Computed values

MACE-MPA-0 (machine-learned potential) gives Ca6HfS8 (Fm-3m) (+3% uniaxial strain along [111], other dimensions held) an energy relative to the unstrained cell of 5.944 meV/atom and a uniaxial stress, positive in tension of 2.564 GPa. DFT-HSE06 predicts that BaAs<sub>2</sub>O<sub>6</sub> (C2/c) (ε_[001] = +0.75%, uniaxial) has a computed smallest direct gap of 4.974 eV, an energy relative to the unstrained cell of 0.306 meV/atom and a uniaxial stress, positive in tension of 1.016 GPa. DFT-r2SCAN predicts that AgRu<sub>4</sub>MoNb<sub>2</sub> (P4/mmm) ((001) in-plane biaxial strain of -1%) has a volume of 15 Å³ per atom. PET-MAD-S 1.6 (machine-learned potential) predicts that TaRh6Au2 (Immm) has a shear modulus (Hill average) of 90.98 GPa, a Young's modulus (Hill average) of 238.8 GPa, a Poisson's ratio (Hill average) of 0.312, a longitudinal speed of sound in a polycrystal of 4.745 km/s, a transverse speed of sound in a polycrystal of 2.480 km/s and an elastic Debye temperature of 335.9 K. DFT-PBEsol predicts that Mg2NCl (R-3m) (remark: without LO-TO splitting) has a highest zone-center phonon frequency of 469 cm⁻¹. DFT-PBEsol predicts that MnNi2 (C2/m) has a volume of 11 Å³ per atom. PBEsol+SOC predicts that MnGe<sub>3</sub>SSe<sub>3</sub> (Cm) (remark: not the ground state) has a computed band gap of 0.0 eV. DFT-HSE06 predicts that In<sub>2</sub>NiIr<sub>2</sub>Nb<sub>3</sub>Mg (Amm2) (lattice parameters set to MgZr<sub>3</sub>Ir<sub>2</sub>NiIn<sub>2</sub> values) has a computed band gap of 0.0 eV.